First-principles data

1. TiFePt$_2$(001) surface [I4/mmm, tetragonal], terminated by a half-occupied layer of Pt, with TiFe beneath: r²SCAN work function 4.5 eV
2. CoP [Pnma], (001) surface, ending in P over Co: r²SCAN work function 5.1 eV
3. CoIrZn6 [Pmm2], (001) surface, ending in 2 Zn over Ir: r²SCAN work function 4.4 eV
4. LaMg4Rh [Pmma], (100) surface, ending in half a plane of Mg over LaMgRh: r²SCAN work function 3.2 eV
5. Ba$_8$As$_5$Se(100) surface [I$\bar{4}$, tetragonal], terminated by a half-occupied layer of As, with 2 Ba beneath: r²SCAN+rVV10 work function 1.9 eV
6. Fe2P-type dimanganese phosphide(10$\bar{1}$0) surface [P$\bar{6}$2m, hexagonal], Mn-terminated, with P, Mn and Mn beneath: r²SCAN work function 4.0 eV
7. Sc6VO12 [R-3], (0001) surface, ending in 3 O over 3 O and 3 Sc: r²SCAN work function 6.6 eV
8. Au$_4$Ga(110) surface [Cmmm, orthorhombic], Au-terminated, with Au and Ga beneath: r²SCAN work function 4.8 eV